Mn2Au (Cmcm) by GGA-PBEsol → lattice parameter a 3.608 Å, b lattice parameter 11.74 Å, density 11.89 g/cm^3, average nearest-neighbor distance 2.576 Å, minimum first-shell distance around Mn 2.509 Å